{"formula": "ordered CdSe₀.₇₅Te₀.₂₅", "sg": "Cm", "case": "biaxially strained by +1.2% in the (100) plane", "xc": "PBEsol", "hole mass (harmonic mean over directions) [m_e]": 0.141, "energy relative to the unstrained cell [meV/atom]": 1.809, "mean in-plane stress, positive in tension [GPa]": 0.930}
{"formula": "NaTlMnH₆", "sg": "F4̄3m", "xc": "TASK", "remark": "not the ground state; doubtful", "hole mass (harmonic mean over directions) [m_e]": 1.054}
{"formula": "ordered GaSe₀.₅S₀.₅", "sg": "R3m", "case": "biaxially strained by +1% in the (0001) plane", "xc": "r2SCAN+D4", "hole mass (harmonic mean over directions) [m_e]": 0.403, "energy relative to the unstrained cell [meV/atom]": 1.390, "mean in-plane stress, positive in tension [GPa]": 1.309}
{"formula": "Li3NbS2Se2", "sg": "Cmm2", "case": "+0.8% biaxial strain in the (100) plane", "xc": "SOGGA", "remark": "doubtful", "hole mass (harmonic mean over directions) [m_e]": 1.748}